Q: What does PBEsol give for Rh4Cu(10-11) surface [No. 166] (thickness t = 9.2 Å)?
A: The work function φ is 4.90 eV.

Task: estimate the r²SCAN result for VW2Cr3(1 1 0) surface [No. 123] (thickness t = 4.2 Å).
Answer: work function φ 4.71 eV

Task: estimate the PBEsol result for the (001) surface of La3PSe2 [Immm] (6.4 Å film) (remark: doubtful).
Answer: work function φ 2.69 eV

Q: What does PBEsol give for the (010) surface of BaPt2AsSb [P21/m] (9.3 Å film) (remark: doubtful: the cells may differ in a second way, such as a distortion that only some of them made, so their differences needn't come from the stated change)?
A: The work function φ is 3.81 eV.

Task: estimate the v2-sregTM result for La4PdAg3(1 1 0) surface [No. 123] (thickness t = 13.2 Å).
Answer: work function φ 2.92 eV

Task: estimate the r²SCAN result for Ti2VSn(1 1 0) surface [No. 123] (thickness t = 11.7 Å).
Answer: work function φ 4.54 eV

Q: What does WC give for Ru2NiAl3(1 1 0) surface [No. 123] (thickness t = 8.4 Å)?
A: The work function φ is 4.75 eV.

Q: What does r²SCAN+D4 give for HgBi2(10-10) surface [No. 164] (thickness t = 7.8 Å) (remark: doubtful)?
A: The work function φ is 4.17 eV.